1. ordered Mg0.8Cd0.2S (space group I-4m2), cadmium-site vacancy, growth conditions most conducive to defect formation: r2SCAN with HSE06 band edges formation energy with Fermi level at valence band top (charge -2) 6.04 eV
2. ordered AgGaSe0.5S1.5 (space group C2), substitutional silicon on the gallium site: DD-RSH-CAM transition level above valence band (+1/0) 2.52 eV, transition level below conduction band (+1/0) 0.03 eV
3. Co4SnS8 (space group F-43m), (111) surface, ending in Co over 3 S and, on the other side, ending in Sn over 3 S: r²SCAN mean surface energy 0.70 J/m², mean tensile surface stress averaged over directions -1.1 N/m
4. black dioptase (CuSiO3) (space group R-3), copper–silicon anti-site defect pair, charge: 0: r²SCAN energy to exchange two nearby atoms 4.58 eV
5. ZrSiO4 (space group I41/amd), pair made of substitutional phosphorus on the silicon site and an interstitial hydrogen atom: r²SCAN transition level above valence band (+2/0) 3.40 eV, transition level above valence band (0/-2) 5.00 eV
6. β-Si3N4, substitutional bismuth on the silicon site: HSE transition level above valence band (+1/-1) 1.95 eV, transition level below conduction band (+1/-1) 3.82 eV, transition level above valence band (-1/-2) 4.84 eV, transition level below conduction band (-1/-2) 0.93 eV, transition level above valence band (-2/-3) 5.12 eV, transition level below conduction band (-2/-3) 0.65 eV
7. AgCu2TaSe4(101) (space group P-42m), top layer half a layer of AgCuSe2, then Se, from the bulk band edges: HSE electron affinity 3.38 eV
8. Ba2InO3F(100) (space group P4/nmm), top layer Ba2InO3F, then Ba2InO3F, from the bulk band edges: HSE electron affinity 0.72 eV
9. AgBSe2 (space group I-42d), neutral selenium-site vacancy, μ_Se at the Se-rich limit: r²SCAN (remark: ends as Ag on Se's site beside a vacancy of Ag) formation energy 2.12 eV
10. C20H26MnN4O12S2 (space group P-1), (1-10) surface, ending in H (out of MnC2H4N2O4) over C (out of C4O), HN (out of H2N), C (out of CH2), H (out of HO2), C (out of CH) and CH and, on the other side, ending in H2O (out of CH2O) over 2 O (out of HO2), 2 H, H, 2 H (out of CH2), H (out of H2N), C3O (out of C4O), CS, MnC2H3N2O4 (out of MnC2H4N2O4) and CS: r2SCAN+rVV10 mean surface energy 0.27 J/m², filled surface states above valence top 0.11 eV, empty surface states below conduction bottom 0.14 eV, mean tensile surface stress averaged over directions 0.3 N/m
11. CeSb2(110) (space group Cmce), top layer CeSb2, then CeSb2: r2SCAN+rVV10 tensile surface stress averaged over directions 0.5 N/m
12. Ni2ZrAl (space group Fm-3m), (100) surface, ending in half a plane of Ni over ZrAl: r²SCAN surface energy 2.33 J/m²
13. bulk 2H-MoS2, interstitial arsenic diffusion, charge state 0, unpaired electrons: 1: r²SCAN (remark: r2SCAN's barrier changed by -0.16 eV from the smaller supercell to the larger, so it may not be converged in the cell's size; By r2SCAN's final energies the form with 3 unpaired electrons is 0.04 eV lower, but its own barrier failed a test) migration barrier (within the (0 0 1) plane) 0.08 eV
14. 2H-WSe2 (space group P63/mmc), N on Se's site next to a vacancy of W: r²SCAN binding energy (positive if they attract) (N_Se(-1) + v_W(0) → N_Se–v_W(-1)) -0.16 eV, binding energy (positive if they attract) (N_Se(-1) + v_W(-1) → N_Se–v_W(-2)) -0.48 eV, binding energy (positive if they attract) (N_Se(-1) + v_W(-2) → N_Se–v_W(-3)) -0.78 eV
15. ordered Hf0.5Zr0.5O2 (space group Cmmm): r2SCAN with HSE06 band edges (remark: only lower bounds) p type limit above valence band 0.99 eV, n type limit below conduction band -0.05 eV
16. AuInCr4S8(311) (space group F-43m), top layer half a layer of S, then Cr, 2 S, S, S and Au, from the bulk band edges: HSE ionization potential 6.34 eV
17. Se2S (space group C2), substitutional phosphorus on the sulfur site: DD-RSH-CAM transition level above valence band (0/-1) 1.19 eV, transition level below conduction band (0/-1) 1.07 eV
18. corundum (Al2O3), pair made of substitutional zirconium on the aluminum site and substitutional zirconium on the aluminum site: HSE (remark: shallow levels aren't counted) highest stable charge 2 e, lowest stable charge -2 e
19. Fe5Ga2B2(110) (space group Cmce), top layer half a layer of Fe, then Fe and B: r²SCAN tensile surface stress averaged over directions 3.3 N/m
20. triclinic La2W2O9(001), top layer O, then O and O: r²SCAN surface energy 0.63 J/m²
21. LiAlGe (space group F-43m), substitutional praseodymium on the lithium site: r2SCAN with HSE06 band edges (remark: further charges may be stable; 4f levels left out) transition level above valence band (+2/+1) 0.03 eV, transition level below conduction band (+2/+1) 0.39 eV, transition level above valence band (+1/0) 0.31 eV, transition level below conduction band (+1/0) 0.10 eV
22. BN (space group F-43m), substitutional sulfur on the nitrogen site: r²SCAN (remark: at or just beyond a band edge in HSE06) transition level above valence band (+1/-1) 5.27 eV
23. BaMgTe2 (space group Pnma), magnesium-site vacancy: HSE (remark: further charges may be stable) transition level above valence band (+2/0) 0.01 eV, transition level below conduction band (+2/0) 1.94 eV, transition level above valence band (0/-2) 0.50 eV, transition level below conduction band (0/-2) 1.45 eV
24. Zn4SeS3 (space group R3m), self-trapped hole: r²SCAN (remark: no self-trapped carrier was found) trapping energy 0.00 eV
25. TaSiAs (space group P4/nmm), dilute Cr solute: r²SCAN (remark: it replaces Ta) heat of solution at saturation 0.93 eV, change of volume -3.4 Å³ per solute atom, solute moment 2.3 μB
26. GdxEr1−xPdSi (x = 0.75) (space group Pmmn), randomly mixed alloy: r²SCAN mixing energy 2.0 meV/atom, interaction parameter 0.032 eV per shared site, density 8.62 g/cm³, volume above Vegard's law 0.0 %
27. LaScNi2Ga2(10-10) (space group P-3m1), top layer LaSc, then NiGa and, on the other side, top layer NiGa, then NiGa: r²SCAN mean surface energy 1.56 J/m², mean tensile surface stress averaged over directions 0.4 N/m
28. cuprite (Cu2O), pair made of substitutional chlorine on the oxygen site and an oxygen-site vacancy: HSE binding energy (positive if they attract) (Cl_O(+1) + v_O(0) → Cl_O–v_O(+1)) 0.48 eV, binding energy (positive if they attract) (Cl_O(0) + v_O(0) → Cl_O–v_O(0)) 0.56 eV
29. Sc2TeO6 (space group P42/mnm), Nd on Sc's site, in the growth that favours it most: r2SCAN with HSE06 band edges formation energy with Fermi level in mid gap 1.50 eV
30. Ba2BiAlS5(010) (space group Pnma), top layer Ba, then S, from the bulk band edges: HSE ionization potential 4.45 eV
31. burpalite (Na2CaZrSi2O7F2), substitutional nitrogen on the oxygen site, 4e Wyckoff site, (x, y, z) = (0.13, 0.65, 0.84): r2SCAN with HSE06 band edges transition level above valence band (+1/0) 1.34 eV, transition level below conduction band (+1/0) 5.39 eV, transition level above valence band (0/-1) 2.49 eV, transition level below conduction band (0/-1) 4.24 eV
32. Ba2Sb2O2Se3(20-1) (space group C2/m), top layer Se, then Sb, from the bulk band edges: r2SCAN+rVV10 electron affinity 3.34 eV